| formula | symmetry | case | functional | remark | result |
|---|---|---|---|---|---|
| standard-density a-SiO2 network prepared by the bond-switch technique | - | one He atom, at the TS, bottleneck of one cell, ring = 8 Si + 8 O, d(bottleneck center–nearest atom) = 2.12 Å in the unperturbed host, guest–host d_min = 2.34 Å for He···O | r2SCAN+rVV10 | the glass is a bond-switching model | Bader atomic charge Q(He) -0.02 e; maximum atomic displacement of the glass 0.22 Å; host strain energy 0.06 eV |
| porous organosilicate glass (SiCOH) with two methyl groups to three Si (modelled as Si27C18O45H54) | - | one He atom, at one cell's lowest site, centred 2.74 Å from the nearest atom of the undisturbed glass, closest contact He to H 2.78 Å, at rest | r2SCAN+rVV10 | the glass is a bond-switching model | Bader atomic charge Q(He) -0.01 e; maximum atomic displacement of the glass 0.05 Å; host strain energy 0.00 eV |
| non-crystalline SiBCN with 8 atom % H (represented by Si28B24N54C8H10) | - | one He atom, transition state for passage through the bottleneck of one cell (ring of 4 Si, 3 B and 7 N), centred 2.01 Å from the nearest atom of the undeformed glass, tightest contact He to N at 2.16 Å | r2SCAN+rVV10 | the glass is a bond-switching model | Bader atomic charge Q(He) -0.04 e; maximum atomic displacement of the glass 0.23 Å; host strain energy 0.13 eV |
| a-Si3N4 | - | one He atom, TS geometry, diffusion bottleneck of a single cell, ring with 4 Si and 4 N, center 1.62 Å from the nearest atom of the guest-free host, shortest contact d(He–Si) = 1.78 Å | r2SCAN+rVV10 | a learned potential made the glass | Bader atomic charge Q(He) -0.08 e; maximum atomic displacement of the glass 0.33 Å; host strain energy 0.38 eV |
| Mo | Im-3m | interstitial He, most stable site, He next to 4 Mo | DFT-r2SCAN | - | partial charge on helium from Bader analysis -0.19 e; Bader atomic volume of helium 3.4 Å3 |
| titanium disilicide | Fddd, #70 | He bound to the Ti vacancy, He coordinated by 10 Si and 4 Ti | DFT-r2SCAN | - | partial charge on helium from Bader analysis -0.11 e; Bader atomic volume of helium 5.4 Å3 |
| a-TiO2 | - | one He atom, static structure, most stable location in one simulation box, center-to-nearest-atom distance in undisturbed glass: 2.32 Å, shortest contact: He···O 2.40 Å | r2SCAN+rVV10 | a learned potential made the glass | Bader atomic charge Q(He) -0.03 e; maximum atomic displacement of the glass 0.08 Å; host strain energy 0.02 eV |
| hydrogenated amorphous silicon carbonitride (SiCN:H) with 39% H (modelled as Si36N22C28H54) | - | one He atom, at one cell's bottleneck, in a ring of 12 Si, 5 C and 7 N atoms, centred 1.76 Å from the nearest atom of the undisturbed glass, closest contact He to H 1.93 Å, at the transition state | r2SCAN+rVV10 | the glass is a bond-switching model | Bader atomic charge Q(He) -0.03 e; maximum atomic displacement of the glass 0.18 Å; host strain energy 0.07 eV |
| ruthenium aluminide | Pm-3m, #221 | interstitial He, ground-state configuration, He adjacent to 2 Ru and 4 Al | DFT-r2SCAN | - | partial charge on helium from Bader analysis -0.17 e; Bader atomic volume of helium 3.8 Å3 |
| zinc telluride | F-43m, #216 | interstitial helium at an intrinsic stacking fault on the (111) plane, defect charge of 0 | DFT-r2SCAN | - | QTAIM charge of He at the energetically most favorable site in the fault -0.06 e; d_min(He–X) at the minimum-energy site in the fault, X = any neighbouring atom 2.774 Å; QTAIM charge of He at a site remote from the fault -0.06 e; shortest interatomic distance to He at a site far from the fault 2.69 Å; ΔV_rel at a site remote from the fault plane 4.5 Å3 |
| amorphous silicon oxycarbide with 9% C and no H (modelled as Si42C10O64) | - | one He atom, at one cell's lowest site, centred 3.03 Å from the nearest atom of the undisturbed glass, closest contact He to O 3.03 Å, at rest | r2SCAN+rVV10 | the glass is a bond-switching model | Bader atomic charge Q(He) -0.01 e; maximum atomic displacement of the glass 0.02 Å; host strain energy 0.00 eV |
| Si22C22O33H66 model of organosilicate glass (SiCOH) with a methyl-to-silicon ratio of 1 | - | one He atom, static structure, most stable location in one simulation box, center-to-nearest-atom distance in undisturbed glass: 2.59 Å, shortest contact: He···H 2.62 Å | r2SCAN+rVV10 | the glass is a bond-switching model | Bader atomic charge Q(He) -0.01 e; maximum atomic displacement of the glass 0.07 Å; host strain energy 0.00 eV |
| non-crystalline SiOCN with 11 atom % H (represented by Si40O40N18C10H14) | - | one He atom, at one cell's bottleneck, in a ring of 11 Si, 2 C, 2 N and 7 O atoms, centred 2.25 Å from the nearest atom of the undisturbed glass, closest contact He to H 2.28 Å, at the transition state | r2SCAN+rVV10 | the glass is a bond-switching model | Bader atomic charge Q(He) -0.01 e; maximum atomic displacement of the glass 0.03 Å; host strain energy 0.00 eV |
| tungsten | Im-3m, #229 | interstitial He, He at its preferred site, with 4 W in its coordination shell | DFT-r2SCAN | - | partial charge on helium from Bader analysis -0.21 e; Bader atomic volume of helium 3.2 Å3 |
| amorphous SiO2 with one OH group to six Si (modelled as Si36O75H6) | - | one He atom, at one cell's lowest site, centred 3.2 Å from the nearest atom of the undisturbed glass, closest contacts He to O 3.20 Å and He to O 3.35 Å, at rest | r2SCAN+rVV10 | the glass is a bond-switching model | Bader atomic charge Q(He) -0.01 e; maximum atomic displacement of the glass 0.02 Å; host strain energy 0.00 eV |
| aluminum | Fm-3m, #225 | (111) cleavage through a layer of interstitial He, 1 He per 4 primitive in-plane unit cells (planar density 3.63 × 10¹⁴ cm⁻²), electrically neutral cell, fracture plane between layers 2.30 Å apart, He inside the crystal before fracture | DFT-r2SCAN | the guests by themselves already part the crystal | partial charge on helium from Bader analysis -0.14 e; shortest He-Al interatomic distance 1.955 Å; dilation normal to the plane of the sheet 1.38 Å |
| rhodium | Fm-3m, #225 | He interstitial at the (111) coherent twin boundary | DFT-r2SCAN | - | QTAIM charge of He at the energetically most favorable site in the fault -0.08 e; d_min(He–X) at the minimum-energy site in the fault, X = any neighbouring atom 1.787 Å; QTAIM charge of He at a site remote from the fault -0.10 e; shortest interatomic distance to He at a site far from the fault 1.803 Å; ΔV_rel at a site remote from the fault plane 7.5 Å3 |
| B- and P-doped silica glass with B:P:Si = 3:2:14 (simulated as Si28B6P4O75) | - | one He atom, transition state at the bottleneck of one simulation cell, in a ring of 7 Si, 1 B, 3 P and 11 O atoms, centered 2.42 Å from the nearest atom of the unperturbed glass, shortest contact He–O 2.48 Å | r2SCAN+rVV10 | the glass is a bond-switching model | Bader atomic charge Q(He) -0.01 e; maximum atomic displacement of the glass 0.19 Å; host strain energy 0.02 eV |
| a-Al2SiO5 | - | one He atom, transition state for passage through the bottleneck of one cell (ring of 4 Al, 2 Si and 6 O), centred 1.73 Å from the nearest atom of the undeformed glass, tightest contact He to O at 2.11 Å | r2SCAN+rVV10 | a learned potential made the glass | Bader atomic charge Q(He) -0.04 e; maximum atomic displacement of the glass 0.39 Å; host strain energy 0.25 eV |
| a-ZrSiO4 | - | one He atom, static structure, most stable location in one simulation box, center-to-nearest-atom distance in undisturbed glass: 2.78 Å, shortest contact: He···O 2.79 Å | r2SCAN+rVV10 | a learned potential made the glass | Bader atomic charge Q(He) -0.01 e; maximum atomic displacement of the glass 0.01 Å; host strain energy 0.00 eV |
| a-Ga2O3 | - | one He atom, at the TS, bottleneck of one cell, ring = 5 Ga + 5 O, d(bottleneck center–nearest atom) = 1.52 Å in the unperturbed host, guest–host d_min = 1.98 Å for He···O | r2SCAN+rVV10 | a learned potential made the glass | Bader atomic charge Q(He) -0.05 e; maximum atomic displacement of the glass 0.49 Å; host strain energy 0.58 eV |
| Ni | Fm-3m | He trapped at a vacancy, ferromagnetic, He next to 12 Ni | RPBE | - | partial charge on helium from Bader analysis -0.10 e; Bader atomic volume of helium 5.2 Å3; atomic magnetic moment of helium 0.01 μ_B; change in total magnetic moment relative to the perfect crystal -0.9 μ_B |
| OSG network (SiCOH) of composition Si32C16O48H32 whose bridging units are 25% CH2 | - | one He atom, saddle point at a single cell's diffusion bottleneck, whose center is 1.88 Å from the closest atom of the guest-free glass, closest contact d(He–H) = 2.03 Å | r2SCAN+rVV10 | the glass is a bond-switching model | Bader atomic charge Q(He) -0.01 e; maximum atomic displacement of the glass 0.22 Å; host strain energy 0.01 eV |
| silicon | Fd-3m, #227 | interstitial helium atom at an extrinsic-type stacking fault lying in the (111) plane, defect charge of 0 | r2SCAN (VASP) | - | q_Bader(He) at the lowest-energy site in or beside the fault -0.1 e; minimum He–Si separation for the most stable site at or adjacent to the fault 2.552 Å; QTAIM charge of He at a site remote from the fault -0.1 e; shortest He–Si bond length far from the fault 2.402 Å; ΔV_rel at a site remote from the fault plane 4.2 Å3 |